First-principles data

Compound, Symmetry, Case, Theory, Remark, Result
RbLiMoO4 (rubidium lithium molybdenum oxide), Cc, "Pd_Li, substitution level 1/4", GW (G₀W₀@r²SCAN), doubtful, calculated widest DOS gap near the Fermi level EF 3.264 eV
Hf2PdAu3, P4mm, "Ti substituting for Hf (next to 9 Au and 1 Pd), 1 in 8", r²SCAN+SOC, -, average DOS within approximately ±0.4 eV of the Fermi level 0.318 states/eV per atom